DFT results

r2SCAN run on ReTe2 [Pa-3] (remark: doubtful) finished: near-Fermi-level density of states (DOS, window half-width ≈ 0.4 eV) = 0.957 states/eV per atom
PBEsol run on Fe8Co5Ni3 [P2/m, monoclinic], +0.8% (001) biaxial strain finished: near-Fermi-level density of states (DOS, window half-width ≈ 0.4 eV) = 0.940 states/eV per atom, spin polarization near the Fermi level = -66.91 %, largest local spin magnetic moment μ_spin = 2.754 μ_B
PBEsol run on monoclinic Ni4B3, -1.5% (100) biaxial strain finished: near-Fermi-level density of states (DOS, window half-width ≈ 0.4 eV) = 0.447 states/eV per atom
r2SCAN run on hP12-tungsten diboride finished: near-Fermi-level density of states (DOS, window half-width ≈ 0.4 eV) = 0.258 states/eV per atom
PBEsol run on Ta2V3MoC6 [P3m1, trigonal] finished: near-Fermi-level density of states (DOS, window half-width ≈ 0.4 eV) = 0.465 states/eV per atom
LDA run on TaNbCo3Ga [P-6m2, hexagonal] finished: near-Fermi-level density of states (DOS, window half-width ≈ 0.4 eV) = 1.285 states/eV per atom
PBE+D3(BJ) run on Ta2NbMoSe8 [Imm2, orthorhombic], +3.6% (010) biaxial strain (remark: doubtful) finished: near-Fermi-level density of states (DOS, window half-width ≈ 0.4 eV) = 0.591 states/eV per atom
rVV10 run on HfSiCSn [P3m1, trigonal] finished: near-Fermi-level density of states (DOS, window half-width ≈ 0.4 eV) = 0.522 states/eV per atom
PBEsol run on LiInPCl [P2/m, monoclinic], P = 3 GPa (remark: doubtful) finished: near-Fermi-level density of states (DOS, window half-width ≈ 0.4 eV) = 0.195 states/eV per atom
PBE+rVV10L run on AlTaS4 [P-6m2] finished: near-Fermi-level density of states (DOS, window half-width ≈ 0.4 eV) = 0.645 states/eV per atom
PBEsol run on Ti3NbCo8 [R3m, rhombohedral], +3% (11-20) biaxial strain (remark: doubtful) finished: near-Fermi-level density of states (DOS, window half-width ≈ 0.4 eV) = 1.522 states/eV per atom
r2SCAN run on Hf8C5 [R-3m], +2% biaxial strain in the (0001) plane finished: near-Fermi-level density of states (DOS, window half-width ≈ 0.4 eV) = 0.377 states/eV per atom, strain-induced change in total energy = 15.36 meV/atom, mean in-plane stress σ∥ (positive = tensile) = 7.914 GPa
PBE run on TaNb3O8 [Cmmm, orthorhombic] finished: near-Fermi-level density of states (DOS, window half-width ≈ 0.4 eV) = 0.471 states/eV per atom
rev-vdW-DF2 run on Sn2Pb4C3Ge3 [P3m1, trigonal] finished: near-Fermi-level density of states (DOS, window half-width ≈ 0.4 eV) = 0.327 states/eV per atom
PBE run on Fe6SnGe2Si3 [P3m1] finished: near-Fermi-level density of states (DOS, window half-width ≈ 0.4 eV) = 0.882 states/eV per atom, spin polarization near the Fermi level = -56.67 %, largest local spin magnetic moment μ_spin = 1.251 μ_B
PBEsol run on MnPt5Ni6 [P4/mmm], -2% biaxial strain in the (001) plane finished: near-Fermi-level density of states (DOS, window half-width ≈ 0.4 eV) = 1.443 states/eV per atom, spin polarization near the Fermi level = -20.42 %, largest local spin magnetic moment μ_spin = 3.267 μ_B, strain-induced change in total energy = 8.400 meV/atom, mean in-plane stress σ∥ (positive = tensile) = -5.790 GPa
r2SCAN+D3(BJ) run on TaWMo2Se8 [Pmm2, orthorhombic], +2.25% equibiaxial strain in (010), other strain components zero finished: near-Fermi-level density of states (DOS, window half-width ≈ 0.4 eV) = 0.223 states/eV per atom, strain-induced change in total energy = 14.03 meV/atom, mean in-plane stress σ∥ (positive = tensile) = 4.725 GPa
vdW-DF-C09 run on TaNbO4 [Pmmm, orthorhombic], ε_[010] = +2.4%, uniaxial finished: near-Fermi-level density of states (DOS, window half-width ≈ 0.4 eV) = 0.390 states/eV per atom
r2SCAN run on Sc4Ir7Co [C2/m, monoclinic], ε_[001] = +0.8%, uniaxial finished: near-Fermi-level density of states (DOS, window half-width ≈ 0.4 eV) = 0.778 states/eV per atom
r2SCAN run on Ta3WC4 [C2/m, monoclinic], C2/m-type order, 46% pairs of dissimilar atoms finished: near-Fermi-level density of states (DOS, window half-width ≈ 0.4 eV) = 0.250 states/eV per atom
PBE run on Ti8Si7Ge [P2/m, monoclinic], ε_[100] = -2.4%, uniaxial finished: near-Fermi-level density of states (DOS, window half-width ≈ 0.4 eV) = 0.597 states/eV per atom, applied uniaxial stress (σ > 0 for tension) = -2.155 GPa
LDA run on Nb3TiO8 [P2/m, monoclinic], ε_[001] = -0.75%, uniaxial finished: near-Fermi-level density of states (DOS, window half-width ≈ 0.4 eV) = 0.466 states/eV per atom
PBE run on TaCoCu [Cmcm, orthorhombic], [001]–[010] shear strain: +1.5% finished: near-Fermi-level density of states (DOS, window half-width ≈ 0.4 eV) = 1.154 states/eV per atom, spin polarization near the Fermi level = -3.30 %, largest local spin magnetic moment μ_spin = 0.913 μ_B
r2SCAN run on LiCuTi4S8 [F-43m, cubic], ε_[111] = -1%, uniaxial (remark: doubtful) finished: near-Fermi-level density of states (DOS, window half-width ≈ 0.4 eV) = 0.473 states/eV per atom